Crystal	Symmetry	Case	Method	Remark	Result	observed
delafossite LaCuO$_{2}$	-	-	DFT (r2SCAN)	-	E_above_hull 19 meV atom⁻¹; cohesive energy (E$_{coh}$) 5.87 eV per atom; crystal density 5.38 g/cc	-
wurtzite AlN	P63mc	Hf on Al's site next to a vacancy of N	hybrid DFT (HSE06)	shallow levels aren't counted	highest stable charge state 3 e; lowest stable q -2 e	-
monoclinic intermetallic Ca$_{2}$Zn$_{2}$Bi$_{3}$	C2/m, #12	(001) facet, terminated by Ca over Bi	r2SCAN+rVV10	-	mean of the two principal surface stresses (tension positive) 1.0 N/m	-
tetragonal niobium nitride NbN	I4$_{1}$md, #109	(001) facet, terminated by N over Nb and, on the other side, terminated by Nb over N	DFT (r2SCAN)	-	mean surface excess energy per unit area 2.64 J m⁻²; mean tensile surface stress averaged over in-plane directions 4.5 N/m	-
MgZn2N2	P-3m1	(0001) surface, ending in Zn over N	DFT (r2SCAN)	-	calculated forbidden gap width at the crystal surface 0.58 eV	-
triclinic NaLiCO$_{3}$	P1, #1	(001) facet, terminated by Li over 2 Li, from the bulk band edges	DFT (r2SCAN)	-	electron affinity (EA) 0.56 eV	-
C6H8CdI2N4	C2/c	(001) surface, ending in H over CH, from the bulk band edges	r2SCAN+rVV10	-	ionization potential (IP) 5.21 eV	-
double perovskite Ba$_{2}$YSbO$_{6}$	-	Y on the Sb site ($\mathrm{Y_{Sb}}$)	r2SCAN with HSE06 band edges	-	emission FWHM at 300 K for electron capture in charge state -1 0.65 eV	-
monoclinic Ag$_{2}$TeS$_{3}$	Cc, #9	(010) facet, terminated by S over Ag and S, from the bulk band edges	DFT (r2SCAN)	-	ionization potential (IP) 5.50 eV	-
trigonal barium strontium tantalum oxide Ba$_{3}$SrTa$_{2}$O$_{9}$	P$\bar{3}$m1, #164	(01$\bar{1}$1) facet, terminated by half a layer of BaO over Ba	DFT (r2SCAN)	-	outward relaxation of surface O atoms relative to the slab center -0.20 Å; outward relaxation of surface Ba atoms relative to the slab center -0.29 Å	-
orthorhombic rubidium zinc hydride Rb$_{2}$ZnH$_{4}$	Pnma, #62	substitutional In impurity at the Zn site ($\mathrm{In_{Zn}}$)	r2SCAN with HSE06 band edges	-	(+1/0) donor level above the valence band 3.80 eV; (+1/0) donor level below the conduction band 1.39 eV; (0/−1) acceptor level above the valence band 3.88 eV; (0/−1) acceptor level below the conduction band 1.31 eV	-
monoclinic yttrium magnesium hafnium oxide Y$_{2}$MgHfO$_{6}$	P2$_{1}$/c, #14	(010) facet, terminated by half a layer of O over half a layer of O and YO, from the bulk band edges	hybrid DFT (HSE06)	-	electron affinity (EA) 1.69 eV	-
alpha-GaN	-	B–Mg complex ($\mathrm{B_{Ga}}$–$\mathrm{Mg_{Ga}}$)	hybrid DFT (HSE06)	-	(0/−1) acceptor level above the valence band 0.59 eV; (0/−1) acceptor level below the conduction band 2.61 eV	-
monoclinic V$_{2}$O$_{3}$	-	-	r2SCAN+U	-	ΔH$_{f}$ -2.52 eV per atom	V2O3 (R-3c): formation enthalpy = -1219.4 kJ/mol (298 K)
tetragonal silver zinc vanadium oxide AgZnVO$_{4}$	I$\bar{4}$, #82	Zn on the vanadium site ($\mathrm{Zn_{V}}$)	hybrid DFT (HSE06)	-	(0/−1) acceptor level above the valence band 1.63 eV; (0/−1) acceptor level below the conduction band 2.13 eV; (−1/−2) double acceptor level above the valence band 1.94 eV; (−1/−2) double acceptor level below the conduction band 1.82 eV; (−2/−3) triple acceptor level above the valence band 3.10 eV; (−2/−3) triple acceptor level below the conduction band 0.67 eV	-
monoclinic HfGe$_{2}$O$_{6}$	C2/c, #15	native O interstitial ($\mathrm{O_{i}}$)	r2SCAN with HSE06 band edges	further charges may be stable	(+2/+1) double donor level above the valence band 1.48 eV; (+2/+1) double donor level below the conduction band 4.49 eV; (+1/0) donor level above the valence band 1.55 eV; (+1/0) donor level below the conduction band 4.41 eV; (0/−2) transition level above the valence band 3.23 eV; (0/−2) transition level below the conduction band 2.73 eV	-
orthorhombic MgAlON	Pca2$_{1}$, #29	(110) facet, terminated by AlN over AlN, from the bulk band edges	DFT (r2SCAN)	-	ionization potential (IP) 5.92 eV	-
La2Ru3Ge5	Ibam	neutral Ge vacancy, site 4b at 0.5 0 0.25, Ge-rich	DFT (r2SCAN)	-	formation enthalpy 1.97 eV	-
hexagonal cesium niobium bromide Cs$_{3}$Nb$_{2}$Br$_{9}$	P6$_{3}$/mmc, #194	(0001) facet, terminated by Cs over 3 Br	r2SCAN+rVV10	-	magnetization integrated within the sphere around each topmost Nb atom 0.59 μB	-
trigonal RhSF	P3m1, #156	S vacancy ($\mathrm{V_{S}}$)	r2SCAN+rVV10 with HSE06 band edges	further charges may be stable	(0/−1) acceptor level above the valence band 1.03 eV; (0/−1) acceptor level below the conduction band 1.01 eV; (−1/−2) double acceptor level above the valence band 1.62 eV; (−1/−2) double acceptor level below the conduction band 0.43 eV	-
Ca2ZrO4	Pbam	(010) surface, ending in O over Ca	DFT (r2SCAN)	-	calculated forbidden gap width at the crystal surface 3.90 eV	-
InAlP2	P-4m2	Mg on In's site, in the growth that favours it most	r2SCAN with HSE06 band edges	-	formation energy ΔE$_{f}$ with the Fermi level at the center of the bandgap 0.31 eV	-
Ag2CdGeTeSe3	Cm	Cd vacancy	r2SCAN+rVV10 with HSE06 band edges	-	N$_{unpaired}$ (q = 0) 0.00; N$_{unpaired}$ (q = -1) 1; N$_{unpaired}$ (q = -2) 0.00	-
tetragonal CuInSiS$_{4}$	I$\bar{4}$, #82	(100) facet, terminated by half a layer of S over S, from the bulk band edges	DFT (r2SCAN)	-	ionization potential (IP) 6.46 eV	-
diamond cubic Si	-	Al–In complex ($\mathrm{Al_{Si}}$–$\mathrm{In_{Si}}$)	hybrid DFT (HSE06)	-	association energy ($\mathrm{Al_{Si}}^{-1}$ + $\mathrm{In_{Si}}^{0}$ + h⁺ -> ($\mathrm{Al_{Si}}$-$\mathrm{In_{Si}}$)$^{0}$, energy cost of separating the pair) 0.89 eV; association energy ($\mathrm{Al_{Si}}^{-1}$ + $\mathrm{In_{Si}}^{0}$ -> ($\mathrm{Al_{Si}}$-$\mathrm{In_{Si}}$)$^{-1}$, energy cost of separating the pair) 0.26 eV; association energy ($\mathrm{Al_{Si}}^{-1}$ + $\mathrm{In_{Si}}^{-1}$ -> ($\mathrm{Al_{Si}}$-$\mathrm{In_{Si}}$)$^{-2}$, energy cost of separating the pair) -0.73 eV	-
zinc-blende GaAs	F$\bar{4}$3m, #216	As–Be complex ($\mathrm{As_{Ga}}$–$\mathrm{Be_{Ga}}$)	hybrid DFT (HSE06)	-	association energy ($\mathrm{As_{Ga}}^{+2}$ + $\mathrm{Be_{Ga}}^{-1}$ -> ($\mathrm{As_{Ga}}$-$\mathrm{Be_{Ga}}$)$^{+1}$, energy cost of separating the pair) 0.57 eV; association energy ($\mathrm{As_{Ga}}^{+1}$ + $\mathrm{Be_{Ga}}^{-1}$ -> ($\mathrm{As_{Ga}}$-$\mathrm{Be_{Ga}}$)$^{0}$, energy cost of separating the pair) 0.32 eV; association energy ($\mathrm{As_{Ga}}^{0}$ + $\mathrm{Be_{Ga}}^{-1}$ -> ($\mathrm{As_{Ga}}$-$\mathrm{Be_{Ga}}$)$^{-1}$, energy cost of separating the pair) 0.07 eV	-
orthorhombic GeAsSe	Pnna, #52	substitutional Sb impurity at the Se site ($\mathrm{Sb_{Se}}$)	hybrid DFT (HSE06)	-	zero-phonon energy for hole capture at a centre of charge -1 1.44 eV; relaxation energy for hole capture in charge state -1 0.15 eV; ⟨ħω⟩ (h⁺ capture, initial q = -1) 25 meV; lower-bound Huang-Rhys factor for capture of a hole by the defect with charge -1 6.0; ΔE$_{b}$ (classical, nonradiative hole capture, q = -1) 2.81 eV; peak emission energy E$_{em}$ for hole capture at charge -1 (if radiative) 1.29 eV	-
Mg$_{0.5}$Zn$_{0.5}$GeO$_{3}$	R$\bar{3}$, #148	randomly substituted solid solution	hybrid DFT (HSE06)	-	calculated electronic band gap 5.03 eV	-
fluorite-type CaF$_{2}$	-	diffusion of the $\mathrm{Na_{Ca}}$-$\mathrm{V_{Ca}}$ complex, 3- charge state	hybrid DFT (HSE06)	The guest and the vacancy have formal charges of one sign, so they may repel, and be kept together only by the definition	E$_{mig}$ for 3D diffusion 1.89 eV; highest TS energy among impurity hops 1.42 eV	-
omeiite (OsAs2)	Pnnm	(101) surface, ending in As over Os	DFT (r2SCAN)	-	workfunction 4.98 eV	-
wurtz-stannite AgCd$_{2}$GaS$_{4}$	-	substitutional Mn impurity at the Ga site ($\mathrm{Mn_{Ga}}$)	r2SCAN with HSE06 band edges	-	emission FWHM at 300 K for electron capture in charge state 0 0.30 eV	-
NbNiGe	Pnma	(100) surface, ending in Nb over Nb	DFT (r2SCAN)	-	workfunction 3.87 eV	-